First-principles data

r2SCAN run on ZnAl2O4 in Imma finished: calculated smallest direct gap = 4.042 eV
MS1 run on BaRh2O6 in P-31m, on the lattice of CaRh2O6 finished: calculated band gap = 0.00 eV
r2SCAN+rVV10 run on TaNb3N4 in Cm finished: volume = 10.8 Å³/atom
LDA run on GaZn2LiS4 in I-42m, #121, at 10 GPa finished: volume = 16.8 Å³/atom